Simulation summary

AlAgSr2 (P4/mmm, tetragonal) / r2SCAN (remark: doubtful) / density of states within about 0.2 eV of the Fermi energy 0.716 states/eV per atom